Calculated properties

crystal & system & functional & remark & result \\
\hline
isolated Cr⁰–La⁰ atom pair & spin-polarized (unrestricted), lowest state found & scalar-relativistic r2SCAN & - & N↑ − N↓ at 0.8 Å separation 1; N↑ − N↓ at 0.9 Å separation 1; N↑ − N↓ at 1 Å separation 1; N↑ − N↓ at 1.1 Å separation 1; N↑ − N↓ at 1.2 Å separation 1; N↑ − N↓ at 1.3 Å separation 1 \\
Mo((CH3)3CN)2(HN(CH3)2)(N(CH3)2)(NH2) adsorbed on Mo/N-terminated β-Mo2N(001) & - & optB88-vdW//rev-vdW-DF2 & the same calculation in rev-vdW-DF2 missed its lab check; some starts fell apart, so it may be short-lived & formation energy taking Mo(s), CH4(g), NH3(g) and H2(g) as the reference states 4.23 eV \\